Computed values

We ran HISS on As on Si's site in β-Si3N4 (P63/m) (net spin 1 μB at charge 0 and 0 μB at charge -1, in a metastable form at charge 0) (remark: it has rearranged away from the named sites; one charge is never the lowest (negative U); such barriers missed their lab check, and real ones can be far lower) and found that its Marcus barrier height for hole trapping at the defect with charge -1 is 0.39 eV. We ran r²SCAN-D4//ωB97X-D3(BJ) on the formation of the SnI3⁺/F⁻ ion pair in electron collisions with free SnFI3 molecules (remark: not checked against measurements) and found that its thermodynamic threshold energy at 0 K is 8.87 eV. When Al on Hf's site next to a vacancy of O in monoclinic HfO2 (P21/c) (charge +2, spin 1/2, on the O site with 3 Hf at a mean 2.08 Å, about C1 symmetry, nucleus: O with 3 Hf at 2.02 to 2.21 Å, 2.56 Å from the atom with the most spin) is calculated with HSE06, the atomic p spin population ρ_p (PAW sphere) is 0.048 electrons. We ran PBEsol on a single Ru adatom on Cl-covered Rh(111) (θ_Cl = 0.25 ML) (remark: functionals disagree on its spin; the added element's arrangement is assumed) and found that its d_min(adatom–Cl) at the saddle point of the lowest-energy hopping path is 2.22 angstrom, its elevation above the unadsorbed surface's outermost atom at the activated state of the easiest hop is -0.02 angstrom, its Bader charge at the transition state of the lowest-barrier hop is 0.40 e and its absolute Hirshfeld spin moment of the adatom at the saddle point of the easiest hop is 0.55 Bohr magnetons. When gaseous Zn(allyl)2 (name: bis(allyl)zinc) is calculated with B2GP-PLYP-D3(BJ)//ωB97X-D3(BJ) (remark: not checked against measurements), the vertical ionization energy is 7.96 eV, the adiabatic ionization energy (AIE) is 7.54 eV, the AEA (anion rearranges) is 0.03 eV and the vertical detachment energy (VDE) of the structurally rearranged anion is 0.73 eV. When the second intermediate in the aqueous cleavage of the Si-N bond of Si(NH2)3-NHSiH3 (a cluster model of silicon nitride) by F⁻ (3 further explicit waters, etchant at 1 mol/L, associative path; at this point: adduct) is calculated with B3LYP-D4/C-PCM, the length of the Si–N bond to the leaving group is 2.051 angstrom, the d(Si–F) of the new bond is 1.728 angstrom and the angle between the newly formed bond and the leaving-group bond is 179 °. When CrB-type ZrPd (r2SCAN-optimized geometry with lattice parameters a < c < b) is calculated with r2SCAN (remark: the lattice has imaginary phonons at 295 K in one or more functionals), the v_F (Fermi-surface average) is 4.53 ×10⁵ m/s. We ran HSE06 on r²SCAN geometries on an O atom (bonded to 2 In and 2 Ga at 1.91 to 2.23 Å) in a-InGaZnO4 cooled at a rate of 3 × 10¹² K/s (defect-free, melt-quenched sample 1) (remark: such values missed their lab check; a learned potential made the glass) and found that its oxygen-17 quadrupolar coupling C_Q is -2.02 MHz. We ran r2SCAN on an O atom (bonded to 4 In; 3.34 Å from the defect) at interstitial H (charge -1; as H on metal; nearest metals In at 1.9 Å, In at 2.0 Å, In at 2.8 Å, In at 2.8 Å and In at 3.3 Å) in amorphous In2O3 (remark: such values missed their lab check; a learned potential made the glass; usually not the lowest form at this charge) and found that its oxygen-17 quadrupolar coupling C_Q is 2.14 MHz and its electric field gradient asymmetry parameter is 0.70. We ran PBEsol ΔSCF on r²SCAN+rVV10 geometries on an O atom (in CH3O2S; bonded to S, and to Co of the surface) of reacted MeSO3H (split into CH3O2S (on Co) and OH (on Co)) on uncovered (0001) face of cobalt (1.19 nm⁻² coverage) (remark: not checked against measurements; other products may be lower) and found that its core-level O 1s binding-energy shift (relative to O bonded to S in gaseous MeSO3H, after adding the adsorbate-free surface's work function) is -2.39 eV. When the 4-cation-layer free-standing (0001) slab of hexagonal wurtzite GaN (P63mc) (2×2 cell, with 1 × (N³⁻ added on the positive face and N³⁻ taken off on the negative face) per 35 Å² cell) is calculated with r²SCAN+rVV10 (remark: not checked against measurements; unsure, as the film's gap is nearly or fully closed in r2SCAN+rVV10; rough), the singlet-to-triplet excitation energy is 0.8 eV. When zinc blende Al0.67Sc0.33N with Be on 4.17% of the cation sites and O on 4.17% of the anion sites (stress-free, one quasi-random Al30Sc16Be2N46O2 cell) is calculated with r2SCAN (remark: not checked against measurements), the energy referenced to the wurtzite polymorph is 105.7 meV per formula unit.